Computed values

Calculations on the (100) surface of Co3Ag [Pmmn] (8.2 Å film) with DFT (PBE) yield a density of states within about 0.2 eV of the Fermi energy of 1.070 states/eV per atom, a spin polarization P close to the Fermi level of -73.33 % and a highest spin moment of any atom of 1.806 Bohr magnetons.
With AM05, we obtain for a (10$\bar{1}$0)-oriented epsilon-NTa surface [#189] (film thickness 16.5 Å) a density of states within about 0.2 eV of the Fermi energy of 0.237 states/eV per atom.
Calculations on a (010)-oriented GeNiPdSi surface [#31] (film thickness 16.6 Å) with DFT-LDA yield a density of states within about 0.2 eV of the Fermi energy of 0.393 states/eV per atom.
With DFT (PBE), we obtain for a (001)-oriented B20 MnSi surface (film thickness 9.0 Å) a density of states within about 0.2 eV of the Fermi energy of 0.547 states/eV per atom, a spin polarization P close to the Fermi level of -37.22 % and a highest spin moment of any atom of 2.730 Bohr magnetons.
With DFT-LDA, we obtain for a sheet of HfTiS2Se2 [Pm] (1 layer) (remark: doubtful) a density of states within about 0.2 eV of the Fermi energy of 0.104 states/eV per atom.
Calculations on a thin (100)-oriented layer of CoLaSi (≈8-Å-thick layer with the outermost Si substituted by Sn, indices in the ordered crystal's lattice basis) with DFT (PBEsol) yield a density of states within about 0.2 eV of the Fermi energy of 0.629 states/eV per atom.
Calculations on a sheet of AuSbS2 [P4mm] (3 layers) with PBE+D3(BJ) yield a density of states within about 0.2 eV of the Fermi energy of 0.223 states/eV per atom.
With vdW-DF-cx, we obtain for a thin (001)-oriented layer of MoPt (~10 Å thick ({10-10} of the parent hexagonal lattice), outermost Pt replaced by Ag) a density of states within about 0.2 eV of the Fermi energy of 1.038 states/eV per atom.
Calculations on the (110) surface of L10 MnGa [P4/mmm] (15.3 Å film) with r2SCAN meta-GGA yield a density of states within about 0.2 eV of the Fermi energy of 0.521 states/eV per atom, a spin polarization P close to the Fermi level of -26.72 % and a highest spin moment of any atom of 3.721 Bohr magnetons.
Calculations on N$_2$VW [#44] with DFT (PBE) yield a density of states within about 0.2 eV of the Fermi energy of 0.528 states/eV per atom and a Fermi-surface average of v$_F$ of 3.843 10⁵ m/s.
With DFT (PBE), we obtain for a (110)-oriented CuNi surface [#221] (film thickness 8.0 Å) a density of states within about 0.2 eV of the Fermi energy of 1.400 states/eV per atom, a spin polarization P close to the Fermi level of -65.63 % and a highest spin moment of any atom of 0.402 Bohr magnetons.
Calculations on a thin (110)-oriented layer of FeNi (thickness of about 10 Å, with substitution of the outermost Fe by Ru) with DFT (PBE) yield a density of states within about 0.2 eV of the Fermi energy of 1.138 states/eV per atom, a spin polarization P close to the Fermi level of 5.07 % and a highest spin moment of any atom of 2.539 Bohr magnetons.